DFT results

sodium trihydrogen selenite (P21/c)
functional: r²SCAN
cell parameter a: 5.794 Å
length of lattice vector b: 4.848 Å
c-axis lattice parameter: 11.549 Å
lattice angle β: 118.22 degrees

rock-salt barium selenide (Fm-3m)
functional: r²SCAN
second-order elastic constant C33: 88.2 GPa
second-order elastic constant C44: 16.4 GPa
second-order elastic constant C66: 16.4 GPa